Q: What does optB88-vdW give for Zr3Ir2Cu (Cmmm)?
A: The average volume per atom is 17.6 A^3/atom.

Q: What does DFT (LDA) give for tetragonal Ta2Pt2AlIn (P-4m2)?
A: The shear modulus (VRH average) is 80.44 GPa, the VRH Young's modulus is 211.8 GPa, the elastic constant C11 is 308.3 GPa, the elastic constant C12 is 119.1 GPa and the elastic constant C13 is 150.1 GPa.

Q: What does PBEsol+D3(BJ) give for trigonal NaAlS2 (P-3m1)?
A: The conduction-band effective mass is 0.44 m0.

Q: What does MACE-MPA-0 (machine-learned potential) give for tetragonal Al4SnGeTe2 (I-4) (+1.2% uniaxial strain along [110])?
A: The strain-induced change in total energy is 0.717 meV per atom and the longitudinal stress in uniaxial tension (+) or compression (−) is 0.659 GPa.

Q: What does MS-PBEl give for tetragonal PbHg4S3Te2 (I4/mmm)?
A: The DOS within ~0.2 eV of EF is 0.333 states/eV per atom.

Task: estimate the DFT-HSE06 result for rhombohedral NiMoF6 (R-3).
Answer: computed smallest direct gap 2.340 eV, shear modulus (VRH average) 26.02 GPa, VRH Young's modulus 57.61 GPa, elastic constant C11 48.44 GPa, elastic constant C12 -7.21 GPa and elastic constant C13 22.39 GPa

Task: estimate the LAK result for orthorhombic ZrRuSi (Imm2).
Answer: DOS within ~0.2 eV of EF 0.827 states/eV per atom

Task: estimate the DFT-PBEsol result for monoclinic MnRuPt2Ni2 (P2/m).
Answer: formation enthalpy -0.06 eV per atom